Computed values

crystal; method; remark; result
Cu adatom on bare TiN(111), Ti-terminated; transition-state theory on RPBE with rev-vdW-DF2's prefactor; "the same calculation in r2SCAN+rVV10 missed its lab check on barriers; the program warned about an electronic state; the slab's magnetism may be an artefact; only a scale, as the barrier is under 3 kT"; "adatom hop rate per path along the easy diffusion direction at 250 °C 1.9e+11 s⁻¹; adatom hop rate per path along the easy diffusion direction at 400 °C 3.1e+11 s⁻¹"
single Mo adatom on 1 ML pseudomorphic Pt/Ru(0001); transition-state theory on PBEsol with r2SCAN+rVV10's prefactor; "not checked against measurements; the added element's arrangement is assumed"; "adatom hop rate per path along the easy diffusion direction at 25 °C 1.7e+09 s⁻¹; adatom hop rate per path along the easy diffusion direction at 100 °C 6.9e+09 s⁻¹; adatom hop rate per path along the easy diffusion direction at 250 °C 3.4e+10 s⁻¹; adatom hop rate per path along the easy diffusion direction at 400 °C 8.4e+10 s⁻¹"
isolated Cu adatom on Cu(100) biaxially stretched by 1.5%; transition-state theory on RPBE with r2SCAN+rVV10's prefactor; not checked against measurements; "adatom hop rate per path along the easy diffusion direction at 25 °C 2700 s⁻¹; adatom hop rate per path along the easy diffusion direction at 100 °C 180000 s⁻¹; adatom hop rate per path along the easy diffusion direction at 250 °C 2.3e+07 s⁻¹; adatom hop rate per path along the easy diffusion direction at 400 °C 3.3e+08 s⁻¹"
single Au adatom on monolayer MoS2; transition-state theory on HSE06//r2SCAN+rVV10; "the same calculation in r2SCAN+rVV10 missed its lab check on barriers; the prefactor is assumed, and may be tenfold off; only a scale, as the barrier is under 3 kT"; "adatom hop rate per path along the easy diffusion direction at 25 °C 4.1e+11 s⁻¹; adatom hop rate per path along the easy diffusion direction at 100 °C 8.8e+11 s⁻¹; adatom hop rate per path along the easy diffusion direction at 250 °C 2.3e+12 s⁻¹; adatom hop rate per path along the easy diffusion direction at 400 °C 4.2e+12 s⁻¹"